First-principles data

| Compound | Space group | System | Method | Remark | Result |
|---|---|---|---|---|---|
| NbW4CrN6 (niobium tungsten chromium nitride) | P-6m2 | neutral tungsten vacancy defect (site 2 of 2), 48-atom simulation cell, with respect to the elemental phases | HSE06 | not the ground state; doubtful: it includes the strain energy of another functional's geometry | energy of formation -1.2 eV |
| Y2PdGe (yttrium palladium germanide) | Amm2 | - | r2SCAN | - | formation energy per atom -1.0 eV atom⁻¹ |
| La2CoPdC (lanthanum cobalt palladium carbide) | P4/mmm | - | r2SCAN | - | bulk elastic modulus 101 GPa |
| KMo6S8 (potassium molybdenum sulfide) | R-3 | neutral hydrogen interstitial, cell size N_atoms = 30 | MS0 | - | average DOS within approximately ±0.4 eV of the Fermi level 0.542 states/eV per atom |
| intermetallic TaRh6Pt5 | Cmmm | - | PBEsol | - | average DOS within approximately ±0.4 eV of the Fermi level 1.127 states/eV per atom |
| AlB2PAs2 (100) | Imm2 | thickness t = 5.3 Å | LDA | doubtful: it includes the strain energy of another functional's geometry | surface formation energy 1.3 J/m^2 |
| Ta2W2MoS10 (tantalum tungsten molybdenum sulfide) | Cm | isolated sheet, 1 monolayer | N12 | doubtful: it includes the strain energy of another functional's geometry | formation energy per atom -0.9 eV atom⁻¹ |
| Cu6BiO8 (copper bismuth oxide) | Fm-3m | neutral copper vacancy defect, 30-atom simulation cell, with respect to the elemental phases | HSE06 | doubtful: it includes the strain energy of another functional's geometry | energy of formation 1.2 eV |
| intermetallic Ba2MgSn6 | P-3m1 | - | r2SCAN+rVV10+SOC | doubtful: it includes the strain energy of another functional's geometry | formation energy per atom -0.5 eV atom⁻¹ |
| Hf3Zr3CN5 | Pmm2 | arsenic on the nitrogen site (site 3 of 5), 1 of 10 replaced | OFR2 | doubtful: it includes the strain energy of another functional's geometry | substitution energy E_sub 4.7 eV |
| NaCl-type BaTe | - | - | HSE06 | - | longitudinal acoustic velocity (polycrystalline average) 3.269 km s⁻¹; polycrystalline transverse sound velocity 1.873 km s⁻¹; elastic-constant Debye temperature T_D 175.9 K |
| Si5CGe4 | P1 | P substituting for Ge (site 4 of 4), 1 in 12 | HSE06 | doubtful: the cells may differ in a second way, such as a distortion that only some of them made, so their differences needn't come from the stated change | substitution energy E_sub -0.1 eV |